Calculated properties

HISS gives interstitial fluorine in amorphous indium gallium zinc oxide (In:Ga:Zn = 10:1:1) (at a site where it rests at charge -1 as a fluoride ion, with F bonded to In at 2.14 Å, In at 2.17 Å, Fermi level at the conduction band minimum, against ½F2) (remark: a learned potential made the glass; not checked against measurements; one site in one model) an E^f (q = -1) of -3.00 eV.
r2SCAN+rVV10//rev-vdW-DF2 predicts that decomposition of adsorbed Mo(PF$_2$)(PF$_3$)$_3$ to adsorbed Mo(PF$_3$)$_3$ and adsorbed PF$_2$ on the Mo(110) surface (remark: this method puts whole depositions too far uphill) has a reaction energy with each species adsorbed separately of -0.45 eV.
rev-vdW-DF2//r2SCAN+rVV10 predicts that the etch step *RhF + *F → RhF2(g) (the Rh is an adatom, and takes F from the terrace) on Rh(111) with its terrace covered by 9.1 F per nm² (0.99 nm² cell) (remark: not checked against measurements; another form of the site takes a further ligand with no barrier; its electronic state is in doubt; r2SCAN+rVV10's magnetism here may be an artefact) has an activation barrier of 0.01 eV and a reverse activation barrier relative to the adsorbed products of 0.96 eV.
r2SCAN-D4//ωB97X-D3(BJ) predicts that the gas-phase dissociative ionization e⁻ + AgCl(PMe3) → Ag(PMe3)⁺ + Cl + 2 e⁻ (remark: not checked against measurements) has a reaction threshold energy from thermochemistry at 0 K of 9.80 eV.